DFT results

We ran r2SCAN molecular dynamics on one impact of a neutral 5 eV H atom on MoS2 monolayer (incident along the normal, aimed at a point 0.1 Å from the highest Mo atom, on a line that passes 1.77 Å from S at the top and 1.80 Å from S at the top, slab at 0 K, depths below the host's highest atom, negative above it) (remark: one trajectory, not a mean) and found that its kinetic energy of the projectile (at 0.3 fs) is 5.06 eV, its kinetic energy of the projectile (at 2.3 fs) is 5.05 eV, its kinetic energy of the projectile (at 4.4 fs) is 4.87 eV, its kinetic energy of the projectile (at 6.4 fs) is 4.55 eV, its kinetic energy of the projectile (at 8.6 fs) is 4.21 eV and its kinetic energy of the projectile (at 10.4 fs) is 0.05 eV.
When a germanium vacancy close to the interface between SiO2 and Si0.75Ge0.25(001) strained to the Si lattice constant (0.5 Å into Si0.75Ge0.25 from interface 1, local environment 1 Ge + 3 Si) is calculated with DFT (r2SCAN) (remark: one site in one model; one charge is only metastable; includes a wider rearrangement of the stack; a lower state of another sort isn't counted; the same calculation in HSE06 missed its lab check), the transition level above valence band of Si0.75Ge0.25 (0/-2) is 1.30 eV and the transition level above valence band of Si0.75Ge0.25 (-1/-2) is 1.36 eV.
When the decomposition of surface-bound SiFCH₃ to surface-bound SiCH₃ and fluorine adatom on Ru(0001) is calculated with rev-vdW-DF2 (remark: this method missed its lab check), the activation barrier from the adsorbed reactant is 0.81 eV.
We ran G0W0@r2SCAN on r2SCAN+rVV10 geometries on wurtzite-type ZnO ((0001) film, biaxial in-plane strain of -1%) (remark: the same calculation in HSE06 missed its lab check; an electronic state is unsure) and found that its calculated band gap is 3.09 eV.
We ran DFT (r2SCAN) on Zn_Si in orthorhombic Si2N2O (disilicon dinitride oxide) [Cmc2_1] (overall spin moment 1 μB when the defect charge is -1, 0 μB when it is -2) (remark: such barriers missed their lab check, and real ones can be far lower) and found that its Marcus capture barrier (hole capture at charge -2) is 0.42 eV.
We ran DFT (r2SCAN) on the fcc Rh(111)/TiN(111)/fcc Rh(111) junction with 3 atomic layers of N-terminated rock-salt TiN (layers given from bottom to top, coincidence supercell of 9:7:9 surface cells, strain ≤ 1.2%, close-packed directions rotated by 19° then 19° from one crystal to the next, both leads in the same orientation) (remark: this method missed its lab check; an idealized interface; it has moments that may be an artifact) and found that its work of adhesion (between the TiN and the upper Rh) is 2.79 J/m².
We ran DFT (r2SCAN) on a neutral Al vacancy in CuAl2 [I4/mcm] (rich limits set by the pure elements or spontaneous vacancies, ignoring other compounds) (remark: not checked against measurements) and found that its formation energy (Cu-rich) is 1.09 eV and its formation energy (Al-rich) is 1.32 eV.
When MoCl5 adsorbed on a full inhibitor layer of butanethiol (bound by BuSH → C4H9S* + ½ H2; 5.9 per nm²), less one molecule per cell, on Mo(110) (clean surface) (1.54 nm² surface unit cell, gas-phase pressure of 10 Pa) is calculated with transition-state theory on rev-vdW-DF2//r2SCAN+rVV10 (remark: not checked against measurements; it binds more strongly between the inhibitors; the adsorbed precursor is ionized, so this holds only at about one per cell; with estimated vibrations), the log10 of the equilibrium fractional coverage by the intact molecule, ignoring reactions (400 °C) is -1.1.
We ran DFT (r2SCAN) on a Zn atom (bonded to 4 O; 3.45 Å from the defect) at interstitial H (charge -1; as a hydroxyl; nearest metals Ga at 2.4 Å, In at 2.5 Å, In at 2.6 Å, In at 2.8 Å and Ga at 3.0 Å) in a-InGaZnO4 at a low density of 4.75 g/cm³ (remark: not checked against measurements; a learned potential made the glass; it may ionize in a larger cell; metals trap two of the electrons, and in HSE06 such forms are almost never as stable as charge +1; without the cell's charged background, about 0.2 eV higher per unit of positive charge; with the core hole its sign may differ) and found that its initial-state Zn 1s binding-energy shift (relative to its element's mean in the defect-free film) is -0.69 eV and its initial-state Zn 1s binding-energy shift (relative to the same atom without the defect) is -0.17 eV.
When the surface reaction COH_ads → CO_ads + H_ads on single-crystal Ir(111) is calculated with harmonic transition-state theory on r2SCAN+rVV10//rev-vdW-DF2 (remark: the same calculation in rev-vdW-DF2 missed its lab check on barriers), the log10 of the forward rate constant in s⁻¹ (200 °C) is 2.1, the log10 of the forward rate constant in s⁻¹ (300 °C) is 4.0, the log10 of the forward rate constant in s⁻¹ (400 °C) is 5.3 and the log10 of the backward rate constant in s⁻¹ (300 °C, per site at unit coverages) is -4.2.
We ran transition-state theory on r2SCAN+rVV10 on MoF6 adsorbed on a full inhibitor layer of butylphosphonic acid (bound by BuPO3H2 → PC4H10O3* + ½ H2; 5.6 per nm²) on bare TiN(100) (1.78 nm² cell) (remark: not checked against measurements; the adsorbed precursor is ionized, so this holds only at about one per cell; with estimated vibrations) and found that its Arrhenius activation energy of molecular desorption (400 °C) is 1.06 eV, its log10 of the prefactor of molecular desorption in s⁻¹ (400 °C) is 15.3, its log10 of the rate constant of molecular desorption in s⁻¹ (250 °C) is 5.1, its log10 of the rate constant of molecular desorption in s⁻¹ (400 °C) is 7.4 and its log10 of the rate constant of molecular desorption in s⁻¹ (550 °C) is 8.8.
When an O atom (bonded to 3 Ga; 3.29 Å from the defect) at interstitial H (charge +1; as a hydroxyl; nearest metals Ga at 2.5 Å, Ga at 2.6 Å, Ga at 2.6 Å, Ga at 3.2 Å and Ga at 3.3 Å) in Ga2O3 (amorphous) is calculated with DFT (r2SCAN) (remark: not checked against measurements; a learned potential made the glass; without the cell's charged background, about 0.2 eV higher per unit of positive charge; with the core hole its sign may differ), the initial-state O 1s binding-energy shift (relative to its element's mean in the defect-free film) is -0.08 eV and the initial-state O 1s binding-energy shift (relative to the same atom without the defect) is 0.03 eV.
When a single Rh adatom at an Si-substituted B-type step of Rh(111), with every second edge atom replaced by Si is calculated with r2SCAN+rVV10 (remark: the slab's magnetism may be an artefact; the added element's arrangement is assumed), the energy at the step's foot relative to the terrace is -1.144 eV.
We ran DFT (r2SCAN) on a Ga atom (bonded to 4 O at 1.80 to 1.90 Å) in a-In–Ga–Zn–O with cation ratio In:Ga:Zn = 1:3:6 (defect-free, melt-quenched sample 4) (remark: such values missed their lab check; a learned potential made the glass) and found that its quadrupole coupling C_Q of ⁷¹Ga is -14.0 MHz and its field-gradient asymmetry η is 0.61.
When the gas-phase dissociative electron attachment e⁻ + CHFClBr → CHFBr + Cl⁻ is calculated with r2SCAN-D4//ωB97X-D3(BJ) (remark: not checked against measurements), the thermochemical threshold energy at 0 K is -0.26 eV.
We ran r2SCAN + Boltzmann transport with a constant relaxation time on hexagonal Au2 Ba1 [P6/mmm] (geometry optimized at the r²SCAN level) (remark: this method missed its lab check on Hall coefficients for a constant mean free path) and found that its ordinary weak-field Hall coefficient at 295 K (negative if electron-like) (field along a) is -5.06 ×10⁻¹⁰ m³/C, its ordinary weak-field Hall coefficient at 295 K (negative if electron-like) (field along c) is -1.60 ×10⁻¹⁰ m³/C and its ordinary weak-field Hall coefficient at 295 K (negative if electron-like) (averaged over directions) is -3.91 ×10⁻¹⁰ m³/C.
We ran transition-state theory on HSE06-D3(BJ)//r2SCAN+rVV10 on the reaction O-H* + SiHCl3 → O-SiCl3* + H2 on methylated amorphous SiO2 (a model of SiOCH), with 2.8 Si-CH3 and 1.4 OH per nm² (1.45 nm² cell, gas at 10 Pa) (remark: r2SCAN+rVV10 missed its lab check on sticking probabilities; one patch of a glass that a learned potential made; the slab may have a lower form; with estimated vibrations) and found that its log10 of the net rate per site in s⁻¹, ignoring competing reactions (150 °C) is -12.5, its log10 of the net rate per site in s⁻¹, ignoring competing reactions (250 °C) is -10.2, its log10 of the net rate per site in s⁻¹, ignoring competing reactions (350 °C) is -8.7 and its log10 of the net rate per site in s⁻¹, ignoring competing reactions (450 °C) is -7.5.
When Fe_i in wurtzite aluminium nitride [P6_3mc] (neutral charge state, spin moment 2 μB, defect density 1×10²⁰ cm⁻³, within the RTA at 300 K) is calculated with r2SCAN + T-matrix and Boltzmann transport (remark: this method missed its lab check; leaves out scattering by the defect's spin or reorientation), the phonon frequency (below which 50% of the heat is carried) is 3.1 THz and the phonon mean free path (below which 50% of the heat is carried) is 380 nm.
We ran optB88-vdW//r2SCAN+rVV10 on the reaction N-H* + MoO2Br2 → N-MoO2Br* + HBr on a-Si3N4 with 4.3 NH2/nm² and 4.3 NH/nm² (1.16 nm² periodic slab model) (remark: not checked against measurements; its edge-sharing tetrahedra may be unusually reactive; one patch of a glass that a learned potential made; the adsorbed by-product has given its proton to another atom; the slab has a lower form) and found that its reaction energy (from the separated reactants to the adsorbed products) is -1.48 eV and its desorption energy of the gaseous product is 1.34 eV.
When vacancy-mediated migration of Ge in tetragonal TiAl3 (titanium trialuminide) [I4/mmm] (Al-site substitutional–vacancy pair, vacancy also on the Al site) is calculated with RPBE on r2SCAN geometries (remark: the same calculation in r2SCAN missed its lab check; an upper bound), the activation energy of diffusion at a fixed vacancy concentration is 0.81 eV.
When the gas-phase reaction Zn(C2H5)Cl → ZnHCl + C2H4 is calculated with r2SCAN+rVV10//PBE0-D3(BJ) (remark: the same calculation in ωB97M-V missed its lab check on main-group barriers), the activation enthalpy at 298 K (one step) is 202.9 kJ/mol.
When Zn-substituted perovskite SrTiO3 (1 Zn on Sr sites per 4 formula units) (stress-free, space group Pm) is calculated with r2SCAN+rVV10 (remark: not checked against measurements), the share of O in the valence band edge is 0.95 and the share of Ti in the conduction band edge is 0.97.
We ran DFT (r2SCAN) on an O atom (neighbours Ga at 1.84 Å (which has 4 O), Zn at 2.19 Å (4 O), In at 2.26 Å (5 O), In at 2.35 Å (5 O); 2.91 Å from the defect) at an O vacancy (charge 0; the missing O was bonded to 2 In, 1 Ga and 1 Zn; nearest metals Ga at 1.7 Å, In at 2.0 Å, In at 2.2 Å, Zn at 2.2 Å and Zn at 3.1 Å) in a-In–Ga–Zn–O with cation ratio In:Ga:Zn = 2:1:1 (remark: not checked against measurements; a learned potential made the glass; it may ionize in a larger cell; with the core hole its sign may differ) and found that its initial-state O 1s binding-energy shift (relative to its element's mean in the defect-free film) is 0.52 eV and its initial-state O 1s binding-energy shift (relative to the same atom without the defect) is 0.37 eV.
We ran r2SCAN+rVV10 on a N3≡Ga• dangling bond near the SiO2/Al0.25Ga0.75N polar-face interfaces (0.6 Å into the Al0.25Ga0.75N from interface 1, the metal face, (0001), of Al0.25Ga0.75N against SiO2, total charge 0, reaction: Ga• + HF → Ga-F + H) (remark: one path at one site in one model; the released atom ends up bonded, not free; an end point may not be fully relaxed; not checked against measurements) and found that its energy of the initial state relative to the neutral dangling bond alone and HF in the gas is -0.79 eV and its reaction energy from separated reactants to separated products is -0.42 eV.